Calculated properties

crystal  case  theory  remark  result
H3PO4-assisted hydrolysis of the Ge–Ge bond in the germanium cluster model Ge(GeH3)3-GeH3 in aqueous solution  explicit solvation by 3 extra waters, 1 molar etchant, direct channel, not via an adduct  ωB97M-V/C-PCM//B3LYP-D4  this method missed its lab check; the change with temperature is unreliable; ωB97M-V's barriers for Ge and SiGe are far above those from measured etch rates  log10 of the Eyring rate per bond in s⁻¹ (80 °C, 1 mol/L of etchant) -17.7; log10 of the Eyring rate per bond in s⁻¹ (160 °C, 1 mol/L of etchant) -13.8
Si–O hydrolysis of Si(OH)3–OGe(OH)3 (cluster model of SiGe oxide) in aqueous solution with NH3 assistance  associative pathway, 3 additional explicit waters, etchant concentration 1 mol/L  r2SCAN-D4/SMD//B3LYP-D4  this method missed its lab check; the change with temperature is unreliable  log10 of the Eyring rate per bond in s⁻¹ (80 °C, 1 mol/L of etchant) 4.1
the aqueous oxidation of the Si-P bond of SiH2(OH)-PH2 (a cluster model of phosphorus-doped silicon) by ClO⁻  3 further explicit waters, etchant at 1 mol/L, multistep oxidation  PBE0-D3(BJ)/SMD//B3LYP-D4  this method missed its lab check; the change with temperature is unreliable; only the oxidant's O transfer was searched, and its Cl transfer may be much faster  log10 of the Eyring rate per bond in s⁻¹ (80 °C, 1 mol/L of etchant) 5.8
HF attack with Si–N bond breaking at the SiF2-NH site of a SiF2NH(SiH2NH) ring cluster representing silicon nitride in aqueous medium  associative pathway, 3 additional explicit waters, etchant concentration 1 mol/L  PBE0-D3(BJ)/SMD//B3LYP-D4  this method missed its lab check; the change with temperature is unreliable; ωB97M-V's Si-N barriers are far below those from measured etch rates  log10 of the Eyring rate per bond in s⁻¹ (80 °C, 1 mol/L of etchant) 6.6
the aqueous cleavage of the Si-O bond of SiH(GeH3)2-OH (a cluster model of SiGe) by HF2⁻  3 further explicit waters, etchant at 1 mol/L, associative path  PBE0-D3(BJ)/SMD//B3LYP-D4  this method missed its lab check; the change with temperature is unreliable  log10 of the Eyring rate per bond in s⁻¹ (80 °C, 1 mol/L of etchant) 2.7
H3PO4-mediated splitting of the Ti–O bond in the TiF3-OSi(OH)3 cluster model of titanium silicate in aqueous media  3 extra explicit H2O, [etchant] = 1 M, incoming ligand coordinates to the metal first  PBE0-D3(BJ)/SMD//B3LYP-D4  this method missed its lab check; the change with temperature is unreliable; the metal has fewer neighbors than in many solids, so may react far more easily than its film; the metal may hold too few waters; ωB97M-V's barriers on metals are below measured ones; forms with a further bridge, which can be much lower, were left out  log10 of the Eyring rate per bond in s⁻¹ (80 °C, 1 mol/L of etchant) 5.9; log10 of the Eyring rate per bond in s⁻¹ (160 °C, 1 mol/L of etchant) 7.1
the aqueous cleavage of the Si-N bond of Si(CH3)3-NHSiH3 (a cluster model of SiCN) by HF with H3PO4  3 further explicit waters, etchant at 1 mol/L, its parts already together, direct path with no adduct  LC-ωPBE-D3(BJ)/SMD//B3LYP-D4  this method missed its lab check; the change with temperature is unreliable; a lower path may exist; ωB97M-V's Si-N barriers are far below those from measured etch rates  log10 of the Eyring rate per bond in s⁻¹ (80 °C, 1 mol/L of preassociated etchant) 6.4; log10 of the Eyring rate per bond in s⁻¹ (160 °C, 1 mol/L of preassociated etchant) 5.8
the aqueous cleavage of the Si-Si bond of SiH(OSiH3)(SiH3)-SiH3 (a cluster model of silicon's native oxide) by acid hydrolysis with H3O⁺  3 further explicit waters, etchant at 1 mol/L, direct path with no adduct  r2SCAN-D4/SMD//B3LYP-D4  this method missed its lab check; the change with temperature is unreliable; probably too high, as the hydronium must stay beside the bond  log10 of the Eyring rate per bond in s⁻¹ (80 °C, 1 mol/L of etchant) -12.0; log10 of the Eyring rate per bond in s⁻¹ (160 °C, 1 mol/L of etchant) -9.3
OH⁻ attack on the Si–N bond of Si(SiH3)2(NH2)–NHSiH3 (SiRN cluster model) in water  associative pathway, 3 additional explicit waters, etchant concentration 1 mol/L  ωB97M-V/C-PCM//B3LYP-D4  this method missed its lab check; the change with temperature is unreliable; ωB97M-V's Si-N barriers are far below those from measured etch rates  log10 of the Eyring rate per bond in s⁻¹ (80 °C, 1 mol/L of etchant) 4.0
the aqueous cleavage of the Si-Si bond of Si(SiH3)(OH)2-SiH3 (a cluster model of silicon) by F⁻  6 further explicit waters, etchant at 1 mol/L, associative path  LC-ωPBE-D3(BJ)/SMD//B3LYP-D4  this method missed its lab check; the change with temperature is unreliable  log10 of the Eyring rate per bond in s⁻¹ (80 °C, 1 mol/L of etchant) 3.1
cleavage of the Si–N bond of the silicon nitride cluster model Si(NH2)3-N(SiH3)2 by HCl in aqueous solution  1 M pre-complexed etchant, +3 explicit H2O, direct reaction, no adduct formed  PBE0-D3(BJ)/SMD//B3LYP-D4  this method missed its lab check; the change with temperature is unreliable; another of the molecules may react from a side branch more easily; ωB97M-V's Si-N barriers are far below those from measured etch rates  log10 of the Eyring rate per bond in s⁻¹ (80 °C, 1 mol/L of preassociated etchant) -0.6
the aqueous oxidation of the Ge-Si bond of GeH(SiH3)2-SiH3 (a cluster model of SiGe) by H2O2 with F⁻  3 further explicit waters, etchant at 1 mol/L, its parts already together, multistep oxidation  ωB97M-V/C-PCM//B3LYP-D4  this method missed its lab check; the change with temperature is unreliable; ωB97M-V's barriers for Ge and SiGe are far above those from measured etch rates  log10 of the Eyring rate per bond in s⁻¹ (80 °C, 1 mol/L of preassociated etchant) -2.5